r2SCAN gives SnGe5SeTe5 (Cm) (+3% uniaxial strain along [001], other dimensions held) a mean electron mass of 0.24 electron masses.
BEEF-vdW predicts that NbPdNO (P4/nmm) has a volume of 11 Å³ per atom.
M06-SX predicts that Cd6S5Te (R3) (at 4.5 GPa) has a computed smallest direct gap of 2.135 eV.
PET-OMAD-S (machine-learned potential) predicts that PtHg8 (I4/mmm) has a volume of 21 Å³ per atom.
vdW-DF3-opt1 gives N (nitrogen) (Cmcm) (at 4.5 GPa) a hole mass (harmonic mean over directions) of 3.051 m_e.
vdW-DF2 predicts that La2NiCu (Amm2) (remark: doubtful: it includes the strain energy of another functional's geometry) has an energy relative to the P21/m structure of 3.43 meV/atom.
r2SCAN predicts that Mg2CdZn4O7 (R3m) (-1.5% strain applied along the [0001] axis) has a mean transverse strain of 0.454 %.
r2SCAN predicts that RbBrF2 (R-3m) has a lowest optical phonon at the zone centre (negative if imaginary) of 67.40 cm⁻¹.
vdW-DF gives Y3PtCd2 (P-3m1) a volume of 25 Å³ per atom.
TM gives MgCd6ZnS8 (P-42m) (at 1 GPa) a computed band gap of 1.6 eV.
r2SCAN gives Y6Ag4AlGa (C2/m) ((010) biaxial strain, ε = +0.8%) a longest distance from Y to its first shell of neighbours of 3.727 Å and a strain normal to the (010) plane of -0.725 %.
r²SCAN+D3(BJ) predicts that TiTaS2Te2 (P3m1) has a volume of 23 Å³ per atom.
revTPSS predicts that Ti3HfC4 (Cmmm) has a density of states within about 0.2 eV of the Fermi level of 0.150 states/eV per atom.
rev-vdW-DF2 gives Hf2TiS4Se2 (Cm) (remark: doubtful: the gap is so narrow that the bands may be crossed or inverted) a computed smallest direct gap of 0.246 eV.
MACE-MPA-0 (machine-learned potential) predicts that Pd2CoNiGe2 (P-4m2) has a bulk modulus of 155 GPa.
PBEsol gives a freestanding sheet of TaWS2Se2 (remark: doubtful) a work function of 5.7 eV.